Calculated properties

a-InGaZnO4 (low density, 4.75 g/cc), Zn atom (bonded to 3 O; to 4 O without the defect; 2.55 Å from the defect) at an O vacancy holding two H (charge +2; as one H on metal and a hydroxyl; the missing O was bonded to 2 In and 1 Zn; nearest metals In at 2.0 Å, Zn at 2.5 Å, Zn at 2.8 Å, Zn at 3.7 Å and Ga at 4.0 Å)
functional: LAK on r2SCAN geometries
remark: such values missed their lab check; a learned potential made the glass; includes a lasting rearrangement of the glass
nuclear quadrupole coupling constant C_Q of ⁶⁷Zn: 57.6 MHz

amorphous In-Ga-Zn-O (In:Ga:Zn = 2:1:1), Zn atom (bonded to 4 O at 1.92 to 2.00 Å), no defects, quench #1
functional: LAK on r2SCAN geometries
remark: such values missed their lab check; a learned potential made the glass
nuclear quadrupole coupling constant C_Q of ⁶⁷Zn: -13.8 MHz